Computed values

With MS1, we obtain for Sc replacing Ta in Ba₂LaTaO₆ (C2/m) (1 in 4) a total spin magnetic moment of the cell of 2 μ_B and a largest local magnetic moment (spin contribution) of 0.279 μ_B.
With HSE06+D3(BJ), we obtain for a neutral interstitial Li atom in BSF (Amm2) (24-atom cell) (remark: doubtful) a total spin magnetic moment of the cell of 0.250 μ_B and a largest local magnetic moment (spin contribution) of 0.035 μ_B.
With GGA-PBEsol, we obtain for a neutral missing P atom (site 3 of 8) in ordered In₀.₂₅Ga₀.₆₂₅Al₀.₁₂₅P (P3m1) (48-atom cell) (remark: doubtful: the moment doesn't fit the electron count, so bands are partly filled on this k-mesh) a total spin magnetic moment of the cell of 0.875 μ_B and a largest local magnetic moment (spin contribution) of 0.099 μ_B.
Calculations on Bi substituting for Sn in Sn2GeS2Se4 (C2/m) (1 in 6) with LDA (remark: doubtful) yield a total spin magnetic moment of the cell of 0.002 μ_B and a largest local magnetic moment (spin contribution) of 0.000 μ_B.
Calculations on Cr substituting for Ta in Ta2O5 (Pmmn) (25% Cr) with r2SCAN+rVV10 yield a total spin magnetic moment of the cell of 1 μ_B.
Calculations on Sb replacing Ge in melilite-type Sr₂MnGe₂OS₆ (1 in 8) with r²SCAN (remark: not the ground state; doubtful) yield a total spin magnetic moment of the cell of 21 μ_B.
With HSE, we obtain for P replacing Ge (site 4 of 5) in SnGe₅ (P6₃mc) (1 in 40) (remark: doubtful) a total spin magnetic moment of the cell of 0.500 μ_B and a largest local magnetic moment (spin contribution) of 0.028 μ_B.
Calculations on Pb replacing Cu in K₂CuNbS₄ (Fddd) (1 in 4) with r2SCAN+rVV10 yield a total spin magnetic moment of the cell of 1 μ_B and a largest local magnetic moment (spin contribution) of 0.195 μ_B.
With LDA, we obtain for Cl replacing O in cubic BaFeO₃ (1 in 24) (remark: doubtful: the result may owe much to the strain of another method's geometry) a total spin magnetic moment of the cell of 30.33 μ_B and a largest local magnetic moment (spin contribution) of 2.996 μ_B.
Calculations on Ba₂Ga₄PSe₇ (C222) (close pair) with r2SCAN+D3(BJ)-ATM yield a total spin magnetic moment of the cell of 2 μ_B and a largest local magnetic moment (spin contribution) of 0.450 μ_B.
Calculations on Zn replacing Li (site 1 of 2) in hexagonal LiO (1 in 36) with r²SCAN yield a total spin magnetic moment of the cell of 1 μ_B and a largest local magnetic moment (spin contribution) of 0.081 μ_B.
Calculations on Sr substituting for La in LaNi2O4 (C2/c) (1 in 4) with r²SCAN yield a total spin magnetic moment of the cell of 5 μ_B and a largest local magnetic moment (spin contribution) of 0.702 μ_B.
Calculations on Ni replacing Mg in Mg₂GeO₄ (I4₁/amd) (1 in 8) with r²SCAN yield a total spin magnetic moment of the cell of 1.999 μ_B, a largest local magnetic moment (spin contribution) of 1.648 μ_B and a median photon energy hν for optical transitions of 11.55 eV.
Calculations on Bi replacing Te in ordered In₀.₅Ga₀.₅S₀.₅Te₀.₅ (P6̄m2) (1 in 8) with LDA (remark: doubtful: the moment doesn't fit the electron count, so bands are partly filled on this k-mesh) yield a total spin magnetic moment of the cell of 0.515 μ_B and a largest local magnetic moment (spin contribution) of 0.097 μ_B.
With r²SCAN, we obtain for Cr replacing Cu in Cu₂ZnSnSe₄ (I4̄2m) (1 in 8) (remark: doubtful: the moment doesn't fit the electron count, so bands are partly filled on this k-mesh) a total spin magnetic moment of the cell of 4.63 μ_B and a largest local magnetic moment (spin contribution) of 3.834 μ_B.
Calculations on a neutral missing Cs atom in Cs₂Cu₃SnF₁₂ (R3̄m) (36-atom cell) with GGA-PBEsol (remark: not the ground state; doubtful: the cell isn't fully relaxed) yield a total spin magnetic moment of the cell of 4.576 μ_B and a largest local magnetic moment (spin contribution) of 0.621 μ_B.
Calculations on a neutral missing Cs atom in CsLiMgS₂ (I4̄m2) (25-atom cell) with GGA-PBEsol (remark: doubtful: the moment doesn't fit the electron count, so bands are partly filled on this k-mesh) yield a total spin magnetic moment of the cell of 0.855 μ_B and a largest local magnetic moment (spin contribution) of 0.079 μ_B.
Calculations on a neutral Cr-on-Al antisite defect in Ti₄CrAlN₂ (P6̄m2) (32-atom cell) with GGA-PBEsol (remark: doubtful) yield a total spin magnetic moment of the cell of 11.04 μ_B.
With GGA-PBEsol, we obtain for a neutral missing Sr atom (site 2 of 3) in ordered Sr₀.₇₅Ca₀.₂₅FeO₃ (P4/mmm) (40-atom cell) (remark: doubtful) a total spin magnetic moment of the cell of 26.56 μ_B.
Calculations on Pb substituting for As (next to 2 Si) in Ba3Si2As4 (C2/c) (1 in 16) with MVS yield a total spin magnetic moment of the cell of 1.083 μ_B and a largest local magnetic moment (spin contribution) of 0.314 μ_B.
Calculations on a neutral native I interstitial in SrI₄ (P1̄) (30-atom cell) with r²SCAN yield a total spin magnetic moment of the cell of 1 μ_B and a largest local magnetic moment (spin contribution) of 0.325 μ_B.
With r2SCAN+D3(BJ), we obtain for F replacing O in Fr₄OCl₂ (I4/mmm) (1 in 5) (remark: doubtful: the moment doesn't fit the electron count, so bands are partly filled on this k-mesh) a total spin magnetic moment of the cell of 0.749 μ_B and a largest local magnetic moment (spin contribution) of 0.007 μ_B.
Calculations on Re substituting for Cd in chalcopyrite CdSnP2 (I-42d) (1 in 10) with HSE (remark: doubtful) yield a total spin magnetic moment of the cell of 0.993 μ_B.
With r2SCAN+D3(BJ)-ATM, we obtain for a neutral missing Ge atom in a sheet of Ge₂PtS₂Te₂ (35-atom cell) a total spin magnetic moment of the cell of 0.000 μ_B and a largest local magnetic moment (spin contribution) of 0.000 μ_B.
With PBEsol+D3(BJ), we obtain for a neutral Al-on-As antisite defect in ordered Ga₀.₂₅Al₀.₇₅P₀.₅As₀.₅ (P4̄m2) (32-atom cell) (remark: doubtful: the moment doesn't fit the electron count, so bands are partly filled on this k-mesh) a total spin magnetic moment of the cell of 0.578 μ_B and a largest local magnetic moment (spin contribution) of 0.186 μ_B.
Calculations on Fe replacing Ni in TiRh₂Ni (P4/mmm) (1 in 8) with GGA-PBEsol (remark: doubtful) yield a total spin magnetic moment of the cell of 1.224 μ_B.
Calculations on a neutral missing Co atom in Ca₃CoMnO₆ (R3̄c) (44-atom cell) with BEEF-vdW yield a total spin magnetic moment of the cell of 23 μ_B and a largest local magnetic moment (spin contribution) of 2.743 μ_B.
With GGA-PBEsol, we obtain for a neutral missing N atom in a sheet of PdN₂O₆ (36-atom cell) a total spin magnetic moment of the cell of 1 μ_B and a largest local magnetic moment (spin contribution) of 0.268 μ_B.
With r2SCAN+D4, we obtain for Hg replacing Al (site 1 of 2) in SrAl₄O₇ (C2/c) (1 in 16) a total spin magnetic moment of the cell of 1 μ_B and a largest local magnetic moment (spin contribution) of 0.186 μ_B.
With GGA-PBEsol, we obtain for vanadium replacing Sn in SrAg₂SnS₃Se (P1) (1 in 4) a total spin magnetic moment of the cell of 1.074 μ_B and a largest local magnetic moment (spin contribution) of 1.008 μ_B.
With r²SCAN, we obtain for Br replacing Cl (next to 1 Mn) in Rb₂MnCl₄ (I4/mmm) (1 in 16) a total spin magnetic moment of the cell of 0.000 μ_B and a largest local magnetic moment (spin contribution) of 4.516 μ_B.
Calculations on In replacing Ge (site 2 of 2) in Ge₂Bi₂Te₅ (R3m) (1 in 8) with r²SCAN (remark: doubtful: the moment doesn't fit the electron count, so bands are partly filled on this k-mesh) yield a total spin magnetic moment of the cell of 0.646 μ_B and a largest local magnetic moment (spin contribution) of 0.078 μ_B.